Simulation summary

Within r2SCAN, the point defect Fe(Cu) in a sheet of Cu₂CrS₄ (1 out of 8) (remark: doubtful) is found to have a substitution energy E_sub of -0.87 eV.
Within HSE06, the point defect Be(Mg) in magnesium tetraboride in Pnma (1 out of 8) is found to have a substitution energy E_sub of 1.62 eV.
The point defect La(Sr) (next to 2 Mg and 5 Zn) in ordered SrMg₀.₂₅Zn₀.₇₅ in Pmm2 (1 out of 16) was studied in WC (remark: doubtful: it includes the strain energy of another functional's geometry), where its substitution energy E_sub equals 0.13 eV.
Within r2SCAN, Al substituting for Pb (next to 6 Te) in Pb3Sn3SeTe5 in P2/m (1 in 6) is found to have a substitution energy E_sub of 0.88 eV.
Within r2SCAN, Ge substituting for Al in AgAuAl2O4 in P-6m2 (1 in 8) (remark: doubtful: two programs disagree under PBEsol) is found to have a substitution energy E_sub of 5.10 eV.
The point defect Ag(Li) in LiLa₂FeO₆ in R-3 (1 out of 4) was studied in r²SCAN+rVV10 (remark: not the ground state), where its substitution energy E_sub equals 4.66 eV.
The point defect Lu(Sc) (site 3 of 3) in Sc₅AsTe₅ in C2/m (1 out of 20) was studied in HSE06, where its substitution energy E_sub equals -0.12 eV.
Within HSE06, Y substituting for Sc in Sc2RhGa8 in Cmmm (1 in 6) (remark: doubtful: it includes the strain energy of another functional's geometry) is found to have a substitution energy E_sub of -0.14 eV.